The reaction [C4H12NSi]* + Mo(CO)6 → [C4H12NSi]Mo(CO)5* + CO at a full inhibitor layer of bis(dimethylamino)dimethylsilane (bound by SiMe2(NMe2)2 + H* → SiC4H12N* + C2H7N; 2.1 per nm²), less one molecule per cell, on OH-terminated amorphous SiO2 (4.1 OH nm⁻²) (A = 1.45 nm² per cell) was studied in r2SCAN+rVV10 (remark: not checked against measurements; an unconfirmed saddle; one patch of a glass that a learned potential made; the reference layer relaxed to a lower form; the slab has a lower form), where its transition-state energy relative to the separated reactants equals 1.15 eV and its ΔE‡ (from the adsorbed state) equals 1.74 eV.